## Ga3 Mo2 Ta4 Zn1 in Amm2
SG4 results
remark: doubtful: the cell and its end members may not have kept one structure
energy of mixing ΔE_mix (reference states: Ta2MoGa2 and Ta2MoZn2, both in space group P4/mbm): -25.55 meV per atom

## Ta4Mo2Zn3Ga in Amm2
BLYP results
remark: doubtful: it includes the strain energy of another functional's geometry
energy of mixing ΔE_mix (reference states: Ta2MoGa2 and Ta2MoZn2, both in space group P4/mbm): -21.30 meV per atom